Calculated properties

Q: What does DFT-PBE give for rhombohedral MnBi₂P₂I₂ (#166) (-1.5% (0001) biaxial strain)?
A: The net spin moment is 0.70 μB/atom.

Task: estimate the DFT-PBE result for orthorhombic TiSiCSn (#25).
Answer: N(E) within ~0.2 eV of EF 0.656 states/eV per atom, ⟨vF⟩ 2.613 10⁵ m/s, spin polarisation of the electronic states near the Fermi level 8.03 % and max. atomic spin moment ms 0.615 Bohr magnetons

Q: What does rSCAN give for tetragonal Cu₃Se₂ (#99)?
A: The N(E) within ~0.2 eV of EF is 0.517 states/eV per atom.

Q: What does DFT (LDA) give for trigonal SnPBr (#156) (keeping the SnAsBr lattice)?
A: The wavenumber of the lowest-lying optical phonon at the Brillouin zone centre (negative if imaginary) is 41.77 cm-1.